Calculated properties

CoNb3Zr in R3m by r2SCAN meta-GGA → DOS within ~0.2 eV of EF 0.916 states/eV per atom
KRb3Li4Te4 in I4mm, -1.5% biaxial strain in the (001) plane, other dimensions held by HSE06 hybrid DFT → calculated minimum direct band gap 3.223 eV, strain-induced change in total energy 2.216 meV atom⁻¹, average of the two in-plane principal stresses (tension taken as positive) -0.763 GPa
Ta5NbS8 in Pm, at 3 GPa by r2SCAN meta-GGA → lattice parameter a 9.507 Å, unit cell dimension b 3.341 Å, c 9.513 Å, density 7.950 g cm⁻³, average nearest-neighbor distance ⟨dNN⟩ 2.464 Å, shortest Ta nearest-neighbour distance 2.444 Å
NZn in F-43m by vdW-DF3-opt2 → bulk modulus B 143 GPa
Pt2S6V in R-3, collinear AFM, moments changing sign from one (10-11) plane to the next by PBEsol+SOC (remark: doubtful: it includes the strain energy of another functional's geometry) → ΔE with respect to the FM-initialized state 60.45 meV per V atom
Br4CuIn in I-4 by HSE06 hybrid DFT → calculated minimum direct band gap 2.873 eV, shear modulus (VRH average) 3.64 GPa, aggregate Young's modulus Y (VRH) 8.29 GPa, second-order elastic constant C11 6.77 GPa, second-order elastic constant C12 -0.54 GPa, second-order elastic constant C13 4.62 GPa
C5Hf2Si2W in R3m by r2SCAN meta-GGA → DOS within ~0.2 eV of EF 0.215 states/eV per atom
VSiC2 in P3m1, -1% uniaxial strain along [11-20] by HSE06 hybrid DFT → DOS within ~0.4 eV of EF 0.212 states/eV per atom
Al3GaN7Sc3 in R3m by PET-MAD-S 1.6 (machine-learned potential) → second-order elastic constant C44 137.0 GPa, Hill-averaged Poisson ratio 0.217, polycrystalline longitudinal elastic wave velocity vl 9.631 km s⁻¹, transverse elastic wave velocity in the polycrystal 5.789 km s⁻¹, Debye temperature derived from elastic moduli 893.3 K
ordered Zn0.5Hg0.5Se in P-4m2 by r2SCAN meta-GGA (remark: doubtful: the gap is so narrow that the bands may be inverted) → conduction-band effective mass 0.04 mₑ
CSi3Sn4 in Amm2, +1% (001) biaxial strain, out-of-plane dimension fixed by r2SCAN meta-GGA → DOS within ~0.2 eV of EF 0.087 states/eV per atom, strain-induced change in total energy 2.229 meV atom⁻¹, average of the two in-plane principal stresses (tension taken as positive) 1.529 GPa
MgIn2S3 in P-3m1 by TM → ΔHf -0.8 eV per atom